Computed values

| compound | symmetry | method | gap slope with pressure [meV/GPa] | calculated gap slope with log volume [eV] | calculated least direct gap slope with log volume [eV] | hydrostatic bulk modulus [GPa] |
|---|---|---|---|---|---|---|
| Sr(IO3)2·H2O | C2/c | r2SCAN | -21.3 | 0.68 | 1.39 | 31.8 |